DFT results

Q: What does B2GP-PLYP-D3(BJ)//ωB97X-D3(BJ) give for gaseous RuHF (name: fluorohydridoruthenium) (remark: a ground state's spin is unsure)?
A: The Eel(S = 1) − Eel(S = 2) is 0.29 eV.

Task: estimate the B2GP-PLYP-D3(BJ)//ωB97X-D3(BJ) result for gaseous MoF(OH) (name: fluoro(hydroxo)molybdenum).
Answer: Eel(S = 1) − Eel(S = 2) 0.60 eV

Task: estimate the r²SCAN-D4//ωB97X-D3(BJ) result for gaseous CoCl2Br (name: bromodichlorocobalt) (remark: the triplet is spin-contaminated, so the true gap may differ much).
Answer: Eel(S = 1) − Eel(S = 2) 1.12 eV

Q: What does PBE0-D3(BJ)//ωB97X-D3(BJ) give for gaseous IrBr2⁺ (quintet, cation of: iridium dibromide) (remark: a ground state's spin is unsure)?
A: The Eel(S = 1) − Eel(S = 2) is 0.20 eV.

Task: estimate the r²SCAN-D4//ωB97X-D3(BJ) result for gaseous FeOBr⁺ (quintet, cation of: bromooxoiron) (remark: the triplet is spin-contaminated, so the true gap may differ much).
Answer: Eel(S = 1) − Eel(S = 2) 0.66 eV

Task: estimate the ωB97M-V//ωB97X-D3(BJ) result for gaseous RuCp⁻ (quintet, anion of: (cyclopentadienyl)ruthenium) (remark: a ground state's spin is unsure).
Answer: Eel(S = 1) − Eel(S = 2) 0.14 eV

Q: What does r²SCAN-D4//ωB97X-D3(BJ) give for gaseous RhS⁺ (quintet, cation of: rhodium monosulfide) (remark: the triplet is spin-contaminated, so the true gap may differ much)?
A: The Eel(S = 1) − Eel(S = 2) is 0.28 eV.

Task: estimate the ωB97M-V//ωB97X-D3(BJ) result for gaseous WH2F⁻ (quintet, anion of: fluorodihydridotungsten).
Answer: Eel(S = 1) − Eel(S = 2) 0.20 eV

Task: estimate the ωB97M-V//ωB97X-D3(BJ) result for gaseous FeO2 (name: iron dioxide) (remark: the triplet is spin-contaminated, so the true gap may differ much; a ground state's spin is unsure).
Answer: Eel(S = 1) − Eel(S = 2) 0.11 eV

Q: What does PBE0-D3(BJ)//ωB97X-D3(BJ) give for gaseous VBr2⁻ (quintet, anion of: vanadium dibromide)?
A: The Eel(S = 1) − Eel(S = 2) is 0.76 eV.

Q: What does r²SCAN-D4//ωB97X-D3(BJ) give for gaseous W(CO)(NH3) (name: ammine(carbonyl)tungsten) (remark: the triplet is spin-contaminated, so the true gap may differ much)?
A: The Eel(S = 1) − Eel(S = 2) is 0.17 eV.

Task: estimate the PBE0-D3(BJ)//ωB97X-D3(BJ) result for gaseous CoO⁻ (quintet, anion of: cobalt monoxide) (remark: the triplet is spin-contaminated, so the true gap may differ much; a ground state's spin is unsure).
Answer: Eel(S = 1) − Eel(S = 2) 0.21 eV

Task: estimate the B2GP-PLYP-D3(BJ)//ωB97X-D3(BJ) result for gaseous MoCl2(OMe)⁻ (quintet, anion of: dichloro(methoxo)molybdenum).
Answer: Eel(S = 1) − Eel(S = 2) 0.45 eV

Task: estimate the ωB97M-V//ωB97X-D3(BJ) result for gaseous RuI3⁻ (quintet, anion of: ruthenium triiodide).
Answer: Eel(S = 1) − Eel(S = 2) 0.48 eV

Task: estimate the r²SCAN-D4//ωB97X-D3(BJ) result for gaseous NbH2⁻ (quintet, anion of: niobium dihydride) (remark: the triplet is spin-contaminated, so the true gap may differ much).
Answer: Eel(S = 1) − Eel(S = 2) 0.42 eV

Q: What does PBE0-D3(BJ)//ωB97X-D3(BJ) give for gaseous RuBr⁻ (quintet, anion of: ruthenium monobromide) (remark: the triplet is spin-contaminated, so the true gap may differ much)?
A: The Eel(S = 1) − Eel(S = 2) is 0.31 eV.